PET-OMAD-S (machine-learned potential) gives YScCS (P63mc) a compression modulus of 113 GPa. GGA-PBEsol predicts that a two-dimensional crystal of HfS$_{2}$Se$_{2}$Sn has a calculated VBM–CBM gap of 0.00 eV. TASK predicts that C$_{3}$Ta$_{3}$W (R3m) has a N(E) within ~0.2 eV of E$_{F}$ of 0.429 states/eV per atom. HSE06 predicts that RbMgCuTe2 (I-4m2) (+2% uniaxial strain along [110]) has a lattice parameter a of 4.459 Å, a c lattice constant of 15.47 Å, a density of 4.630 g/cm^3, a maximum first-shell Mg–neighbour separation r$_{max}$ of 3.199 Å and a mean transverse strain ε$_{trans}$ of -0.566 %. HSE06 gives GeO$_{5}$PbTi (C2/c) a calculated VBM–CBM gap of 3.11 eV. HSE06 gives GeTeTl$_{2}$ (I-42d) a calculated VBM–CBM gap of 0.00 eV. r²SCAN gives CeORuSb (P4/nmm) (cell parameters taken from CeRuAsO) a magnetic moment per atom of 0.21 μ_B/atom. SCAN predicts that Pb4Sn3Te7 (R3m) has a calculated VBM–CBM gap of 0.51 eV.